tetragonal Cu2AuSiSe4 in I-42m, tetragonal | DFT (r2SCAN) | absorption cross section per unit volume of a small sphere in water from 400 to 700 nm 6.1 μm²/μm³ | absorption cross section per unit volume of a small sphere in water from 700 to 1350 nm 13 μm²/μm³
trigonal BaMgCdCl6 in P-31c, trigonal | r2SCAN+rVV10 | main component V_zz of the EFG tensor at Ba -2.48 ×10²¹ V/m² | η_Q(Ba) 0.00 | Ba quadrupolar coupling magnitude 14.1 MHz | highest Ba NQR frequency 7.07 MHz | main component V_zz of the EFG tensor at Mg -0.072 ×10²¹ V/m² | η_Q(Mg) 0.00
BaAgRu2O8 in C2/m | DFT (r2SCAN) | n(O 2p) per atom summed over filled states 4.7 | oxygen 2p band centre (filled states only, Fermi level at zero) -4.40 eV
orthorhombic La5RuSn2 in Pbam, orthorhombic | DFT (r2SCAN) | elastic stiffness constant C44 34.1 GPa | elastic stiffness constant C55 19.9 GPa | elastic stiffness constant C66 24.7 GPa
orthorhombic SrCd2 in Imma, orthorhombic | DFT (r2SCAN) | lightness (L*) 85 | a* value -1 | b* 4 | C*_ab 4
tetragonal RaIn2Te4 in I422, tetragonal | r2SCAN+rVV10 | shortest In–Te bond length 2.82 Å | shortest Ra–Te bond length 3.68 Å
tetragonal BiAlO3 in P4mm, tetragonal | DFT (r2SCAN) | n(O 2p) per atom summed over filled states 5.1 | occupied O 2p band center relative to the valence band maximum -3.17 eV
rhombohedral Sc2Ni15Cu2 in R-3m, rhombohedral | DFT (r2SCAN) | net magnetization 0.35 T | spin polarization at the Fermi level -67 %